Compound, Case, Method, Remark, Result
gas-phase reaction Ru(chd)(CO)2 + Si(OH)2(OSiH3)2 → RuH(OSi(OH)(OSiH3)2)(chd)(CO)2, "second reactant: a molecular model of a geminal silanol; surface modeled: silica; chd: 1,3-cyclohexadiene", PBE0-D3(BJ)//ωB97X-D3(BJ) (ωB97X-V for some structures), "not checked against measurements; the new group bends back onto the metal, which a surface may not allow", H(products) − H(reactants) at 298 K -31.1 kJ mol⁻¹
the gas-phase insertion TaI5 + SiF2 → Ta(SiF2I)I4, -, r2SCAN-D4//ωB97X-D3(BJ), the same calculation in ωB97M-V missed its lab check on transition metals' reaction enthalpies; the bond is only partly broken in the product, H(products) − H(reactants) at 298 K -130.1 kJ mol⁻¹
reaction of CrO₂Cl₂ with Si₂H₆ to form CrO₂(SiH₃)Cl and SiH₃Cl in the gas phase, -, ωB97M-V//ωB97X-D3(BJ), "not checked against measurements; a species has a lower, rearranged form", "H(products) − H(reactants) at 298 K -71.6 kJ mol⁻¹; reaction Gibbs free energy (T = 100 °C, p = 1 bar) -77.7 kJ mol⁻¹; reaction Gibbs free energy (T = 200 °C, p = 1 bar) -78.9 kJ mol⁻¹; reaction Gibbs free energy (T = 300 °C, p = 1 bar) -79.9 kJ mol⁻¹; reaction Gibbs free energy (T = 400 °C, p = 1 bar) -80.9 kJ mol⁻¹"
the gas-phase reaction Ru(EtCp)(dmpd) → Ru(cyclo[C(CH2)CHCHCHCH])(dmpd) + CH3, "dmpd: 2,4-dimethylpentadienyl", r2SCAN-D4//PBE0-D3(BJ), not checked against measurements, 298 K enthalpy of reaction 296.3 kJ mol⁻¹
gas-phase reaction cyclo[CH2CH2CH2CH2CHCH] → cyclo[CH2CH2CH2CHCHCH] + H, -, RPBE//PBE0-D3(BJ), not checked against measurements, 298 K enthalpy of reaction 316.1 kJ mol⁻¹
gas-phase oxidative-addition pathway from Co(CO)₃ + CH₃CH₂I to Co(C₂H₅)I(CO)₃, -, PBE0-D3(BJ)//ωB97X-D3(BJ), the same calculation in ωB97M-V missed its lab check on transition metals' reaction enthalpies; the path may end in a higher isomer of the product, H(products) − H(reactants) at 298 K -78.5 kJ mol⁻¹
gas-phase reaction CH3CHCO → CH2CHCO + H, -, r2SCAN-D4//PBE0-D3(BJ), not checked against measurements, 298 K enthalpy of reaction 352.9 kJ mol⁻¹
gas-phase protolysis Ti(N(CH3)2)4 + HCOOH → Ti(N(CH3)2)3(HCOO) + HN(CH3)2, -, r2SCAN-D4//ωB97X-D3(BJ), the same calculation in ωB97M-V missed its lab check on transition metals' reaction enthalpies, H(products) − H(reactants) at 298 K -85.9 kJ mol⁻¹
gas-phase reaction CHCCHCO → CHCCH + CO, -, CCSD(T)//PBE0-D3(BJ), not checked against measurements, 298 K enthalpy of reaction 220.5 kJ mol⁻¹
reaction of SiH₃N(CH₃)₂ with Si₂H₆ to form CH₃N(CH₃)SiH₂SiH₃ and SiH₄ in the gas phase, -, ωB97M-V//ωB97X-D3(BJ), not checked against measurements, "H(products) − H(reactants) at 298 K 3.3 kJ mol⁻¹; reaction Gibbs free energy (T = 100 °C, p = 1 bar) 6.7 kJ mol⁻¹; reaction Gibbs free energy (T = 200 °C, p = 1 bar) 8.2 kJ mol⁻¹; reaction Gibbs free energy (T = 300 °C, p = 1 bar) 9.7 kJ mol⁻¹; reaction Gibbs free energy (T = 400 °C, p = 1 bar) 11.3 kJ mol⁻¹"
gas-phase reaction SiF(CH3)3 → C2H6 + SiFCH3, -, r2SCAN+rVV10//PBE0-D3(BJ), not checked against measurements, 298 K enthalpy of reaction 273.1 kJ mol⁻¹
the gas-phase reaction Zn(C2H5)Cl → ZnHCl + C2H4, -, RPBE//PBE0-D3(BJ), not checked against measurements, 298 K enthalpy of reaction 90.7 kJ mol⁻¹